First-principles data

When [Ge(HPO4)(OH)3]⁻ in aqueous solution (tetrahedral, singlet, ligand bound by 1 phosphoryl O, protonated at phosphoryl O; ligand, in any protonation state: phosphate) is calculated with B3LYP-D4/C-PCM with no outer waters, the bond length from Ge to the ligand's phosphoryl O is 1.788 Å, the shortest bond length from Ge to hydroxide is 1.764 Å and the longest bond length from Ge to hydroxide is 1.773 Å.
When [Ge(H2PO4)(OH)3(H2O)](aq) (trigonal bipyramidal, singlet, ligand bound by 1 phosphoryl O, protonated at phosphoryl O ×2; ligand, in any protonation state: phosphate) is calculated with B3LYP-D4/C-PCM with no outer waters, the bond length from Ge to the ligand's phosphoryl O is 1.886 Å, the shortest bond length from Ge to hydroxide is 1.777 Å, the longest bond length from Ge to hydroxide is 1.791 Å and the bond length from Ge to water is 2.104 Å.